r²SCAN+rVV10 gives Pd_5 cluster adsorbed on Ag(111) (remark: this method missed its lab check; reactions weren't searched for, so a lower one may exist) a relative energy of the surface-bond-cleaving geometry versus the lowest-lying intact geometry of -0.54 eV.

r²SCAN+rVV10 predicts that 3-atom Sn cluster on H-covered Si(100)-(2×1), each dimer atom bearing one H (remark: this method missed its lab check; reactions weren't searched for, so a lower one may exist) has a relative energy of the surface-bond-cleaving geometry versus the lowest-lying intact geometry of -1.08 eV.

r²SCAN+rVV10 gives a 2-atom W cluster on hydroxylated monoclinic HfO$_{2}$($\bar{1}$11), with 2.3 terminal OH and 2.3 bridging OH per nm² (remark: this method missed its lab check; reactions weren't searched for, so a lower one may exist) a relative energy of the surface-bond-cleaving geometry versus the lowest-lying intact geometry of -0.26 eV.

r²SCAN+rVV10 predicts that the Pd_6 cluster on α-cristobalite SiO$_{2}$(101) (2.4 OSiMe3/nm², 2.4 OH/nm²) (remark: this method missed its lab check; reactions weren't searched for, so a lower one may exist) has a relative energy of the surface-bond-cleaving geometry versus the lowest-lying intact geometry of 0.05 eV.

r²SCAN+rVV10 predicts that a supported 6-atom Mg cluster on adsorbate-free C54-TiSi$_{2}$(001) (remark: the thin slab distorts; the surface is metastable, as it has a lower form; this method missed its lab check; reactions weren't searched for, so a lower one may exist) has a relative energy of the surface-bond-cleaving geometry versus the lowest-lying intact geometry of -0.53 eV.

r²SCAN+rVV10 gives Nb2 cluster adsorbed on monolayer MoSe$_{2}$ (remark: this method missed its lab check; reactions weren't searched for, so a lower one may exist) a relative energy of the surface-bond-cleaving geometry versus the lowest-lying intact geometry of -3.77 eV.

r²SCAN+rVV10 gives nickel cluster (n = 3) on a bare TiC(100) substrate (remark: this method missed its lab check; reactions weren't searched for, so a lower one may exist) a relative energy of the surface-bond-cleaving geometry versus the lowest-lying intact geometry of 0.01 eV.

r²SCAN+rVV10 predicts that Mo_3 on NH-terminated TiN(111), NH filling every site of the next N layer (remark: an idealized termination; this method missed its lab check; reactions weren't searched for, so a lower one may exist) has a relative energy of the surface-bond-cleaving geometry versus the lowest-lying intact geometry of -3.78 eV.

r²SCAN+rVV10 gives a 4-atom Re cluster on the β-Si$_{3}$N$_{4}$(10$\bar{1}$0) surface with NH$_{2}$ and NH groups at 4.5 and 4.5 per nm², respectively (remark: this method missed its lab check; reactions weren't searched for, so a lower one may exist) a relative energy of the surface-bond-cleaving geometry versus the lowest-lying intact geometry of -0.87 eV.